Computed values

r2SCAN gives Se on Si's site near the interface of pseudomorphic Si0.75Ge0.25 on Si(001) (2.0 Å from interface 1 into the Si, bonded to 4 Si atoms) (remark: one site in one model; shallow levels aren't counted) a charge state with minimum formation energy at the Si0.75Ge0.25 VBM of 1 e and a q (EF at Si0.75Ge0.25 CBM) of 0.00 e.
TASK predicts that a V_Si defect in the near-interface region of SiO2-on-Si0.75Ge0.25(001) with Si0.75Ge0.25 pseudomorphically strained to Si (3.5 Å from interface 1 on the Si0.75Ge0.25 side, at a site with 1 Ge and 3 Si nearest neighbours) (remark: one site in one model; shallow levels aren't counted; a nearby site is lower; a lower state of another sort isn't counted; includes a wider rearrangement of the stack) has a charge state with minimum formation energy at the Si0.75Ge0.25 VBM of 0.00 e and a q (EF at Si0.75Ge0.25 CBM) of -2 e.